Compound; System; Theory; Remark; Calculated change in E_g with doping (host-like valence edge to host-like conduction edge) [eV]
heavily doped InSb (F-43m) with 3.12% substitution of In by Zn ([Zn] = 4.5×10²⁰ cm⁻³); periodically arranged neutral impurities, cell dimensions from r2SCAN+rVV10 for the undoped crystal, no spin-orbit interaction; r²SCAN; the same calculation in HSE06 missed its lab check; 0.002